Computed values

compound & space group & system & method & result \\
\hline
MnFe3 & R-3m & -0.5% biaxial strain in the (11-20) plane & DFT-PBEsol & net magnetic moment μ 1.8 μB per atom \\
HfSiN₂O & Cm & in the GeSiN₂O lattice & DFT-PBE & average nearest-neighbor distance 1.776 angstrom; mean distance between the hafnium site and the 4 closest atoms 2.012 angstrom \\
InGe & Pm-3m & - & DFT-PBEsol & density of states N(E) averaged over approximately EF ± 0.2 eV 0.490 states/eV per atom; Fermi velocity averaged over the Fermi surface 12.43 10⁵ m/s \\
SnWO5 & Pmn21 & -3.6% uniaxial strain along [001] & PBE0@PBE & calculated E_gap 3.1 eV \\